I-Cu2WS4 (I-42m), tungsten vacancy defect, optimal growth conditions for forming the defect / r2SCAN+rVV10 with HSE06 band edges (remark: further charges may be stable) / defect formation enthalpy with the Fermi energy at midgap: 2.12 eV
monoclinic HfO2 (P21/c), magnesium-fluorine pair (Mg_Hf–F_i) / PBE0 (remark: Mg_Hf–F_i can rearrange into a lower defect; F_i can rearrange into a lower defect) / pair binding energy (positive = bound) for Mg_Hf′′ + F_i′ -> (Mg_Hf–F_i)′′′: -0.05 eV